Computed values

- monoclinic CdHgZn₆Te₈ [Cm]: r2SCAN meta-GGA harmonic average of the effective mass of holes over crystal directions 0.270 m_e
- Pd₂Te, (001) surface slab, ~12 Å thick, outermost Pd replaced by Ag: DFT (PBEsol) WF 4.04 eV
- tetragonal La₂BiSbTe₂ [P-4m2], Mn replacing Bi, 1 out of 4: r2SCAN+rVV10 (remark: doubtful: the moment doesn't fit the electron count, so bands are partly filled on this k-mesh) cell spin magnetic moment 5.556 Bohr magnetons, maximum local spin moment 4.610 Bohr magnetons
- monoclinic Mg₂AgInSe₄ [Cm], (010) face, 6.4 Å thin film: HISS computed minimum direct energy gap 2.200 eV
- monoclinic Co₄PdNi₃ [C2/m], (010) face, 5.0 Å thin film: r2SCAN meta-GGA DOS within ~0.2 eV of EF 0.825 states/eV per atom, degree of spin polarisation around EF -62.99 %, maximum local spin moment 2.152 Bohr magnetons
- LaScSe2 [R-3m], (11-20) surface, 4.0 Å film: DFT-LDA (remark: doubtful) DOS within ~0.2 eV of EF 0.917 states/eV per atom
- hexagonal TiCo₆Si₆ [P6/mmm], (10-11) face, 3.6 Å thin film: HSE06 hybrid DFT (remark: doubtful: it includes the strain energy of another functional's geometry) surface energy γ 1.70 J m-2
- orthorhombic TiVO₄ [Pnc2], neutral vanadium monovacancy, supercell of 24 atoms: HSE06 hybrid DFT DOS within ~0.4 eV of EF 0.002 states/eV per atom, cell spin magnetic moment 1 Bohr magnetons, maximum local spin moment 0.469 Bohr magnetons
- monoclinic Cu₂GeSeTe₂ [Cm]: HSE06 hybrid DFT computed largest eigenvalue gap in the neighborhood of the Fermi level 0.634 eV, computed energy separation between the highest filled and lowest empty states 0.634 eV
- IrGe4 [Ccce], (001) surface, 11.4 Å film: HSE06 hybrid DFT DOS within ~0.2 eV of EF 0.339 states/eV per atom
- TiNbWAl [P4mm]: r2SCAN meta-GGA unit cell dimension a 3.277 Å, c lattice constant 6.134 Å, density 8.866 g cm⁻³, ⟨dNN⟩ 2.757 Å, minimum distance between any two atoms 2.736 Å
- rhombohedral Zr₆NO [R-3], neutral O monovacancy, supercell of 32 atoms: r2SCAN meta-GGA average displacement of first-nearest-neighbor atoms away from the defect site 0.030 Å, largest displacement magnitude among host-lattice atoms 0.063 Å